First-principles data

thermal ALD of Mo on Mo(110) from MoOCl3, then CH3CH2I, then H2, doses: 10 Pa for 2 s then 100 Pa for 10 s then 100 Pa for 10 s, with 5 s purges by a mean-field microkinetic model on r²SCAN+rVV10//rev-vdW-DF2 (worse than guessing on published processes) (remark: this model missed its lab check; saturation is unsure, as dense layers rebuild the surface; no growth of Mo; that may be false, as this functional puts deposition too far uphill; not yet steady) -> net per-cycle Mo growth at 100 °C 0.00 atoms/nm²